First-principles data

Au2Ba (P6/mmm, No. 191) was studied in DFT (r2SCAN), where its EFG Vzz (Au) equals 26.7 ×10²¹ V/m² and its asymmetry parameter of the electric field gradient at Au equals 0.00.
Ga3Pt (Cmcm, No. 63) was studied in DFT (r2SCAN), where its EFG Vzz (Pt) equals 12.1 ×10²¹ V/m² and its asymmetry parameter of the electric field gradient at Pt equals 0.20.
Within DFT (r2SCAN), Sr8RhAgAu2 (P2/m) is found to have an EFG Vzz (Au) of -2.23 ×10²¹ V/m², an asymmetry parameter of the electric field gradient at Au of 0.20, a magnitude of the Au quadrupole coupling constant of 29.5 MHz and a highest nuclear quadrupole resonance frequency of gold of 14.9 MHz.
Within r²SCAN+rVV10, Cl4CsHgLi (P2_1/m, No. 11) is found to have an EFG Vzz (Hg) of -21.1 ×10²¹ V/m², an asymmetry parameter of the electric field gradient at Hg of 0.98, a magnitude of the Hg quadrupole coupling constant of 197 MHz and a highest nuclear quadrupole resonance frequency of mercury of 114 MHz.
BaCa2LaPt (P4/mmm) was studied in DFT (r2SCAN), where its EFG Vzz (Pt) equals 39.9 ×10²¹ V/m² and its asymmetry parameter of the electric field gradient at Pt equals 0.00.
Ca3Ge2In3Pt (P-62m, No. 189) was studied in DFT (r2SCAN), where its EFG Vzz (Pt) equals 9.05 ×10²¹ V/m² and its asymmetry parameter of the electric field gradient at Pt equals 0.00.
AuPd6Zn (C2/m, No. 12) was studied in DFT (r2SCAN), where its EFG Vzz (Au) equals -1.54 ×10²¹ V/m², its asymmetry parameter of the electric field gradient at Au equals 0.61, its magnitude of the Au quadrupole coupling constant equals 20.4 MHz and its highest nuclear quadrupole resonance frequency of gold equals 10.8 MHz.
Within r²SCAN+rVV10, C18H18AuN6NaO2S6 (P-1, No. 2) is found to have an EFG Vzz (Au) of 19.9 ×10²¹ V/m² and an asymmetry parameter of the electric field gradient at Au of 0.65.
Within DFT (r2SCAN), BiIrSe (P2_13, No. 198) is found to have an EFG Vzz (Ir) of -4.64 ×10²¹ V/m² and an asymmetry parameter of the electric field gradient at Ir of 0.00.
CdCl5HgTl (C2/c, No. 15) was studied in r²SCAN+rVV10, where its EFG Vzz (Hg) equals -12.9 ×10²¹ V/m², its asymmetry parameter of the electric field gradient at Hg equals 0.70, its magnitude of the Hg quadrupole coupling constant equals 121 MHz and its highest nuclear quadrupole resonance frequency of mercury equals 65.2 MHz.
B4Ir2Rh3Y2 (Fmmm, No. 69) was studied in DFT (r2SCAN), where its EFG Vzz (Ir) equals -12.7 ×10²¹ V/m², its asymmetry parameter of the electric field gradient at Ir equals 0.95, its magnitude of the Ir quadrupole coupling constant equals 250 MHz and its highest nuclear quadrupole resonance frequency of iridium equals 143 MHz.
F6IrKNa (P312, No. 149) was studied in DFT (r2SCAN), where its EFG Vzz (Ir) equals 45.5 ×10²¹ V/m², its asymmetry parameter of the electric field gradient at Ir equals 0.00, its magnitude of the Ir quadrupole coupling constant equals 898 MHz and its highest nuclear quadrupole resonance frequency of iridium equals 449 MHz.
Within DFT (r2SCAN), HfIr4MgZn2 (P4/mmm, No. 123) is found to have an EFG Vzz (Hf) of -1.01 ×10²¹ V/m².
Within DFT (r2SCAN), YPtZn3 (Cmcm) is found to have an EFG Vzz (Pt) of -14.6 ×10²¹ V/m² and an asymmetry parameter of the electric field gradient at Pt of 0.16.
AuRhSr3 (P2_1/c, No. 14) was studied in DFT (r2SCAN), where its EFG Vzz (Au) equals -8.90 ×10²¹ V/m², its asymmetry parameter of the electric field gradient at Au equals 0.20, its magnitude of the Au quadrupole coupling constant equals 118 MHz and its highest nuclear quadrupole resonance frequency of gold equals 59.2 MHz.
Li2Nb2OsIrGa2 (P-4m2) was studied in DFT (r2SCAN), where its EFG Vzz (Os) equals 4.90 ×10²¹ V/m² and its asymmetry parameter of the electric field gradient at Os equals 0.00.